Computed values

(001) monoclinic CuF2 surface, 11.7 Å film by RPBE => density of states within about 0.2 eV of the Fermi level 0.729 states/eV per atom
(010) NbWMo2 surface [Cmm2], 9.1 Å film by r2SCAN => surface energy 2.98 J/m2
(110) half-Heusler NbRuSb surface, 8.7 Å film by r2SCAN => ionization energy 4.27 eV
ordered MgGe0.5Si0.5O3 [R3], Mg_Ge^{0}, 40-atom cell by PBEsol => mean outward shift of the defect site's first shell of neighbours 0.121 Å, largest shift of a host atom 0.168 Å
(001) CsReN2F2 surface [C2/c], 12.2 Å film by PBE0@PBE => electron affinity 2.89 eV
(11-20) wurtzite InN surface [P6_3mc], 5.4 Å film by r2SCAN => ionization energy 5.31 eV
CaPbMo2O8 [I-4], Vac_O^{0} (site 2 of 2), 24-atom cell by r2SCAN => mean outward shift of the defect site's first shell of neighbours 0.023 Å, largest shift of a host atom 0.277 Å
(10-10) Mg2SnS3 surface [P-3m1], 16.4 Å film by HSE06@PBE => electron affinity 2.93 eV
Ga3Al3P5As [P3m1], Vac_P^{0} (site 3 of 5), 36-atom cell by PBEsol (remark: doubtful: the moment doesn't fit the electron count, so bands are partly filled on this k-mesh) => net spin moment of the cell 0.875 μB, largest spin moment on one atom 0.074 μB
LaLuO3 [P3m1] by MACE-MPA-0 (machine-learned potential) (remark: doubtful: the cell is unstable against strain in DFT) => elastic constant C11 169.3 GPa, elastic constant C12 150.1 GPa, elastic constant C13 74.74 GPa, elastic constant C33 147.1 GPa, elastic constant C44 49.56 GPa
Zr2InC MAX phase [P6_3/mmc], Zr_In^{0}, 32-atom cell, from the pure elements by PBEsol => formation energy 1.40 eV
(110) c-BN surface, 6.4 Å film by HSE06@PBE => electron affinity 3.79 eV; vs measured: BN (cubic, F-43m): electron affinity -0.3 eV
(110) vacancy-ordered double perovskite Cs2SnCl6 surface [Fm-3m], 7.3 Å film by PBEsol => electron affinity 4.27 eV
NaScHgCd [P4mm], (110) surface, 9.8 Å film by revPBE => work function 2.49 eV
MnFePtGa [F-43m] by MACE-MPA-0 (machine-learned potential) => formation energy -0.30 eV/atom
(110) zincblende CuCl surface, 11.2 Å film by PBE => electron affinity 3.96 eV
(010) TiTaAl4 surface [Amm2], 5.9 Å film by PBEsol => mean distance to the nearest neighbour 2.739 Å, distance between the film's outermost nuclei 4.117 Å, shortest distance between two atoms 2.675 Å
NbWSi4, (100) thin film, about 8 Å thick ({001} on the underlying tetragonal axes), with As for the outermost Si by LDA => work function 4.95 eV
(11-20) CaMgSi surface [P-6m2], 4.6 Å film by PBEsol => density of states within about 0.2 eV of the Fermi level 0.605 states/eV per atom
(100) YAlSi surface [Cmcm], 6.0 Å film by AM05 (remark: doubtful: it includes the strain energy of another functional's geometry) => surface energy 1.49 J/m2
ZnAl2O4 spinel [Fd-3m] by r2SCAN (remark: doubtful: it includes the strain energy of another functional's geometry) => formation energy -2.94 eV/atom; vs measured: formation enthalpy -2067 kJ/mol (cubic)
(001) RuNiGe2 surface [P2_1], 14.2 Å film by r2SCAN => surface energy 1.98 J/m2
CoAgAl2 [P4/mmm], under -2.4% of biaxial strain in the (001) plane (on the ordered crystal's own axes) by PBEsol => density of states within about 0.4 eV of the Fermi level 0.398 states/eV per atom, spin polarisation near the Fermi level 9.97 %, largest spin moment on one atom 0.412 μB
MgZn2Si2GeP6 [Cm] by PBE+D3(BJ) (remark: doubtful: it includes the strain energy of another functional's geometry) => energy of mixing from Mg3Si2GeP6 and Zn3Si2GeP6 in the P31m structure 4.812 meV/atom